DFT results

| formula | system | functional | remark | log10 of the uptake rate on Cu(111) over that on SiO2 (150 °C) | log10 of the uptake rate on Cu(111) over that on SiO2 (250 °C) | log10 of the uptake rate on Cu(111) over that on SiO2 (350 °C) |
|---|---|---|---|---|---|---|
| bare Cu(111) versus amorphous SiO2 with 4.1 OH per nm² | initial uptake of (cyclopentadienyl)tris(dimethylamido)hafnium after the inhibitor butylphosphonic acid (100 Pa; a layer with a one-molecule gap in each cell wherever it stays), precursor at 10 Pa | transition-state theory on r2SCAN+rVV10 (no better than guessing on published processes) | this method missed its lab check on sticking probabilities; first steps on ideal surfaces, not a film's selectivity; one patch of a glass that a learned potential made; the slab has a lower form; this approach missed its lab check on selectivity; uptake on Cu(111) is rough; uptake on SiO2 may be too high | -19.6 | -17.1 | -15.3 |